We ran r2SCAN+rVV10 with HSE06 band edges on SnO2(100) with a PrScO3(100) overlayer, fit 2 (remark: 4f levels left out) and found that its valence-band edge of PrScO3 above that of SnO2 is 0.659 eV and its conduction-band edge of PrScO3 above that of SnO2 is 3.87 eV. When a Cr(100)/YSe(100) stack is calculated with r2SCAN+rVV10, the W_sep is 1.43 J/m², the minimum atom–atom distance between film and substrate is 2.95 Å and the contact potential difference Φ(Cr) − Φ(YSe) is 1.18 eV.